DFT results

With r2SCAN molecular dynamics, we obtain for one impact of a neutral 25 eV Ar atom on hydroxylated monoclinic HfO2(-111), with 2.3 terminal OH and 2.3 bridging OH per nm², after 3.1 exchanges per nm² of OH for Cl (incident along the normal, aimed at a point 0.1 Å from the highest Hf atom, on a line that passes 1.87 Å from O at the top and 0.10 Å from Hf 1.0 Å below the top, slab at 0 K, depths below the host's highest atom, negative above it) (remark: the total energy wasn't well conserved; one trajectory, not a mean) a potential energy gain after 519.5 fs of 5.27 eV.

Calculations on the recoil ejection of H from the surface of H/Si(111) with one H atop every surface Si atom (kick 50° from the outward normal at a random open azimuth to the outermost H, which has 1 H-Si bond to the surface, 1.15 nm² cell at 0 K, single trajectory after a 4.932 eV recoil) with r2SCAN molecular dynamics yield a potential energy gain after 3.13 fs of 1.63 eV, a potential energy gain after 8.26 fs of 3.18 eV, a potential energy gain after 16.69 fs of 3.45 eV, a potential energy gain after 27.03 fs of 3.51 eV, a potential energy gain after 38.65 fs of 3.52 eV and a potential energy gain after 50.87 fs of 3.52 eV.